Simulation summary

- OH-terminated amorphous SiO2 (4.1 OH nm⁻²), TiCl4 adsorbed on a full inhibitor layer of acetic acid (bound by AcOH + OH* → C2H3O2* + H2O; 3.4 per nm²), supercell area of 1.45 nm²: ωB97M-V//r2SCAN+rVV10 (remark: not checked against measurements; one patch of a glass that a learned potential made; the slab has a lower form) adsorption energy of the intact molecule, negative when bound -0.87 eV
- CoSi in P213, F trapped at a vacancy of Si: DFT (r2SCAN) (remark: not checked against measurements) log₁₀(N_vac/N_host) for a trapped F fraction of 0.5 at T = 100 °C -46.8, log₁₀(N_vac/N_host) for a trapped F fraction of 0.5 at T = 400 °C -26.2, log₁₀(N_vac/N_host) for a trapped F fraction of 0.5 at T = 800 °C -16.7